Within HSE, Fe4O5(OH)3 (Pm) is found to have a bandgap calculated with the HSE06 hybrid functional of 0.82 eV.
Mn<sub>5</sub>O<sub>8</sub> (C2/m) was studied in HSE, where its bandgap calculated with the HSE06 hybrid functional equals 2.31 eV.
FeMnF<sub>5</sub> (C2) was studied in HSE, where its bandgap calculated with the HSE06 hybrid functional equals 2.64 eV.
Within HSE, Fe<sub>3</sub>O<sub>5</sub> (P-1) is found to have a bandgap calculated with the HSE06 hybrid functional of 0.76 eV.
Within HSE, Cs3Co2O5 (P1) is found to have a bandgap calculated with the HSE06 hybrid functional of 2.64 eV.
CrLi<sub>3</sub>F<sub>6</sub> (R3) was studied in HSE, where its bandgap calculated with the HSE06 hybrid functional equals 6.01 eV.
AlFe<sub>2</sub>Sr<sub>3</sub>O<sub>8</sub> (Pmmm) was studied in HSE, where its bandgap calculated with the HSE06 hybrid functional equals 0.00 eV.
Within HSE, EuSiF<sub>6</sub> (R-3m) is found to have a bandgap calculated with the HSE06 hybrid functional of 4.66 eV.